When cubic YPd3S4 (space group Pm-3n) is calculated with DFT (r2SCAN), the one-dimensional r.m.s. amplitude of vibration of yttrium atoms at 298 K is 0.110 Å, the one-dimensional r.m.s. amplitude of vibration of palladium atoms at 298 K is 0.095 Å and the one-dimensional r.m.s. amplitude of vibration of sulfur atoms at 298 K is 0.091 Å.

When orthorhombic AgCrHfS4 (space group Imma) is calculated with DFT (r2SCAN), the one-dimensional r.m.s. amplitude of vibration of silver atoms at 298 K is 0.120 Å, the one-dimensional r.m.s. amplitude of vibration of chromium atoms at 298 K is 0.085 Å, the one-dimensional r.m.s. amplitude of vibration of hafnium atoms at 298 K is 0.105 Å and the one-dimensional r.m.s. amplitude of vibration of sulfur atoms at 298 K is 0.093 Å.